1. H-covered Ge(001)-2×1, reaction Si2H6(g) + H* → SiH3* + SiH4(g) (exchange with a surface group; the molecule's Si atom gives one of its own H atoms to the leaving group, and takes the surface's) at a surface Sn atom next to Ge, surface supercell of 2.56 nm²: r2SCAN+rVV10 d(Si–Sn) at the TS (bond formed) 3.35 angstrom, TS bond distance Si-H, shorter of the two bonds formed in the reaction 1.60 angstrom, TS bond distance Si-H, longer of the two bonds formed in the reaction 2.46 angstrom, R(Si-Si) in the transition-state geometry, bond broken 2.53 angstrom, R(Si-H) in the transition-state geometry, bond broken 1.75 angstrom, R(Sn-H) in the transition-state geometry, bond broken 1.74 angstrom